Calculated properties

Calculations on the reaction O-H* + HfCl4 → O-HfCl3* + HCl at a full inhibitor layer of CF3C2H4SH (bound by CF3C2H4SH + OH* → C3H4SF3* + H2O; 3.3 per nm²) on amorphous HfO2 with 6.7 OH per nm² (1.19 nm² cell, gas at 10 Pa) with transition-state theory on ωB97M-V//r2SCAN+rVV10 (remark: not checked against measurements; an unconfirmed saddle; one patch of a glass that a learned potential made; the separated products may be too high; with estimated vibrations) yield a base-10 logarithm of the per-site net rate in s⁻¹ at 150 °C, assuming no competing reactions of 4.2, a base-10 logarithm of the per-site net rate in s⁻¹ at 250 °C, assuming no competing reactions of 4.1 and a base-10 logarithm of the per-site net rate in s⁻¹ at 350 °C, assuming no competing reactions of 4.1.

Calculations on the reaction Ru(EtCp)(dmpd) → Ru(dmpd)* + EtCp* (Ru(EtCp)(dmpd) = (2,4-dimethylpentadienyl)(ethylcyclopentadienyl)ruthenium) at a full inhibitor layer of butanethiol (bound by BuSH → C4H9S* + ½ H2; 6.1 per nm²), less one molecule per cell, on bare Cu(111) slab (1.48 nm² periodic slab, gas held at 10 Pa) with transition-state theory on rev-vdW-DF2//r2SCAN+rVV10 (remark: not checked against measurements; a surface atom is drawn up, over an unknown barrier; from a constrained structure, not a true saddle; its electronic state is in doubt; the final products' energy is unknown; with estimated vibrations) yield a base-10 logarithm of the per-site net rate in s⁻¹ at 150 °C, assuming no competing reactions of -46.5, a base-10 logarithm of the per-site net rate in s⁻¹ at 250 °C, assuming no competing reactions of -37.9 and a base-10 logarithm of the per-site net rate in s⁻¹ at 350 °C, assuming no competing reactions of -32.0.

With optB88-vdW//r2SCAN+rVV10, we obtain for the reaction GaMe3 → GaMe2* + Me* (GaMe3 = trimethylgallium) at a full inhibitor layer of butanethiol (bound by BuSH → C4H9S* + ½ H2; 5.6 per nm²) on bare TiN(100) (1.78 nm² cell) (remark: not checked against measurements; from a constrained structure, not a true saddle; its electronic state is in doubt; the inhibitors move aside, over an unknown barrier; the reference layer relaxed to a lower form) an activation energy E_a referenced to the adsorbed state of 3.77 eV.

With r2SCAN+rVV10, we obtain for the reaction HfCl4 → HfCl3* + Cl* at a full inhibitor layer of 1,3-diisopropylimidazol-2-ylidene (bound by IiPr → C9H15N2* + ½ H2; 1.9 per nm²) on bare Ru(0001) (1.57 nm² cell) (remark: an unconfirmed saddle; the inhibitors move aside, over an unknown barrier) a reacting Hf···Cl separation at the transition state of 2.94 Å, a reacting Hf···Ru separation at the transition state of 2.53 Å and a reacting Cl···Ru separation at the transition state of 2.62 Å.

With optB88-vdW//r2SCAN+rVV10, we obtain for the reaction CoCp(CO)2 → Co(C5H5)(CO)* + CO (CoCp(CO)2 = dicarbonyl(cyclopentadienyl)cobalt) at a full inhibitor layer of (dimethylamino)trimethylsilane (bound by SiMe3(NMe2) + H* → SiC3H9* + C2H7N; 2.8 per nm²), less one molecule per cell, on amorphous SiO₂ with 4.1×10¹⁴ OH/cm² (1.45 nm² surface unit cell) (remark: not checked against measurements; one patch of a glass that a learned potential made; the slab has a lower form) a ΔE, separated reactants → adsorbed products of 1.35 eV and a reaction energy including product desorption, relative to the separated reactants of 1.36 eV.

With transition-state theory on optB88-vdW//r2SCAN+rVV10, we obtain for the reaction C8H17S* → C8H16 + SH* at a full inhibitor layer of 1-octanethiol (bound by OctSH → C8H17S* + ½ H2; 5.9 per nm²) on bare Mo(110) slab (1.54 nm² surface unit cell) (remark: r2SCAN+rVV10 missed its lab check on layers' densities and losses; a higher saddle may lie on the way; with estimated vibrations) an Arrhenius activation energy of the forward reaction at 250 °C of 1.86 eV, a log10 of the forward rate constant in s⁻¹ at 250 °C of -4.5 and a log10(k_−1/s⁻¹) for the reverse step at 250 °C of 9.2.

Calculations on tricarbonyl(trimethylenemethane)ruthenium adsorbed on a full inhibitor layer of butylphosphonic acid (bound by BuPO3H2 + OH* → PC4H10O3* + H2O; 3.4 per nm²), less one molecule per cell, on amorphous MoO3 with 4.1 OH per nm² (a model of molybdenum's native oxide) (1.46 nm² cell, gas at 10 Pa) with transition-state theory on HSE06-D3(BJ)//r2SCAN+rVV10 (remark: not checked against measurements; a structure isn't fully relaxed; one patch of a glass that a learned potential made; the reference layer relaxed to a lower form; with estimated vibrations) yield a log10 of the equilibrium fractional coverage by the intact molecule at 250 °C, ignoring reactions of -8.7.

Calculations on the reaction C3H9Si* → CH3* + C2H6Si* at a full inhibitor layer of (dimethylamino)trimethylsilane (bound by SiMe3(NMe2) → SiC3H9* + C2H6N*; 1.2 per nm²) on (2×1) oxygen-covered W(110) surface (½ ML in threefold sites) (1.70 nm² surface unit cell) with transition-state theory on rev-vdW-DF2//r2SCAN+rVV10 (remark: r2SCAN+rVV10 missed its lab check on layers' densities and losses; faster ways of decomposing weren't searched; the product can fall back, so it assumes a further step that takes 1 s; the products may lie far above their lowest places; with estimated vibrations) yield a base-10 logarithm of the per-site net rate in s⁻¹ at 150 °C, assuming no competing reactions of -8.1, a base-10 logarithm of the per-site net rate in s⁻¹ at 250 °C, assuming no competing reactions of -5.8, a base-10 logarithm of the per-site net rate in s⁻¹ at 350 °C, assuming no competing reactions of -5.0 and a base-10 logarithm of the per-site net rate in s⁻¹ at 450 °C, assuming no competing reactions of -4.4.

Calculations on the reaction MoF6 → MoF5* + F* on disordered RuO₂ layer on Ru(0001), with 3.8 OH per nm² (a model of ruthenium's native oxide) (1.57 nm² surface unit cell) with r2SCAN+rVV10 (remark: this method missed its lab check on barriers; a structure isn't fully relaxed; an approximate top, which may be no true saddle; an unconfirmed saddle; its electronic state is in doubt; one patch of a glass that a learned potential made; the saddle may be that of another motion) yield a saddle-point energy relative to the isolated reactants of -1.05 eV.

With transition-state theory on rev-vdW-DF2//r2SCAN+rVV10, we obtain for the reaction [C4H12NSi]* + Ta(NMe2)5 → NMe2* + [C4H12NSi]Ta(NMe2)4* (Ta(NMe2)5 = pentakis(dimethylamido)tantalum) at a full inhibitor layer of bis(dimethylamino)dimethylsilane (bound by SiMe2(NMe2)2 → SiC4H12N* + C2H6N*; 1.3 per nm²) on bare cubic TaN(100), distorted (1.54 nm² cell, gas at 10 Pa) (remark: not checked against measurements; from a constrained structure, not a true saddle; its electronic state is in doubt; the final products' energy is unknown; the ideal slab's distortion is peculiar to this cell; with estimated vibrations) a base-10 logarithm of the per-site net rate in s⁻¹ at 150 °C, assuming no competing reactions of -65.6, a base-10 logarithm of the per-site net rate in s⁻¹ at 250 °C, assuming no competing reactions of -54.1 and a base-10 logarithm of the per-site net rate in s⁻¹ at 350 °C, assuming no competing reactions of -46.3.

Calculations on RuO4 adsorbed on Si0.5Ge0.5(100)-(2×1), with one H on each dimer atom (1.22 nm² cell) with rev-vdW-DF2//r2SCAN+rVV10 (remark: not checked against measurements; a lower, reacted state exists; one random arrangement of the alloy) yield a molecular adsorption energy (negative if bound) of -0.41 eV.

Calculations on dimethylbis(methylcyclopentadienyl)hafnium adsorbed on clean C54-TiSi₂(001) surface (1.57 nm² periodic slab, gas held at 10 Pa) with transition-state theory on r2SCAN+rVV10 (remark: not checked against measurements; includes a rearrangement of the surface; the slab has a lower form) yield a log10 of the equilibrium fractional coverage by the intact molecule at 250 °C, ignoring reactions of 0.0.

Calculations on H2 adsorbed on hydroxylated monoclinic ZrO2(-111), with 4.5 bridging OH per nm², carrying the product of O-H* + MoOCl4 → O-MoOCl3* + HCl (1.33 nm² cell) with r2SCAN+rVV10 yield a dipole moment change per cell upon adsorption (positive end outward = positive) of 0.03 e Å, a zero-point correction to the adsorption energy, ΔE_ZPE of 0.10 eV and a ΔS_ads (harmonic, 250 °C, 1 bar) of -96 J/(mol K).

Calculations on HfCl4 adsorbed on a full inhibitor layer of aniline (bound by aniline → aniline*; 0.9 per nm²) on F-terminated amorphous Al₂O₃ (7.2 F nm⁻²) (1.11 nm² periodic slab, gas held at 10 Pa) with transition-state theory on r2SCAN+rVV10 (remark: not checked against measurements; one patch of a glass that a learned potential made; the slab has a lower form; with estimated vibrations) yield a log10 of the equilibrium fractional coverage by the intact molecule at 250 °C, ignoring reactions of -0.8.

Calculations on the reaction O-H* + Hf(NMe2)4 → O-Hf(NMe2)3* + HNMe2 (Hf(NMe2)4 = tetrakis(dimethylamido)hafnium) at a full inhibitor layer of butylphosphonic acid (bound by BuPO3H2 + OH* → PC4H10O3* + H2O; 1.4 per nm²) on a-WO₃ surface (4.1 OH nm⁻²) representing the native oxide of tungsten (1.46 nm² surface unit cell) with HSE06-D3(BJ)//r2SCAN+rVV10 (remark: not checked against measurements; its electronic state is in doubt; may be too low, as electrons probably enter the slab's coarsely sampled conduction band; one patch of a glass that a learned potential made) yield a ΔE, separated reactants → adsorbed products of -1.85 eV and a reaction energy including product desorption, relative to the separated reactants of -1.30 eV.

Calculations on the reaction Ru(EtCp)2 → C14H17Ru* + H* (by C-H scission; Ru(EtCp)2 = bis(ethylcyclopentadienyl)ruthenium) at a full inhibitor layer of butanal (bound by butanal → C4H7O* + ½ H2; 6.1 per nm²), less one molecule per cell, on bare Co(0001) slab (1.47 nm² periodic slab, gas held at 10 Pa) with transition-state theory on rev-vdW-DF2//r2SCAN+rVV10 (remark: not checked against measurements; the reference layer relaxed to a lower form; with estimated vibrations) yield a lg(k/s⁻¹) for the reaction starting from the adsorbed state, 250 °C of -1.4.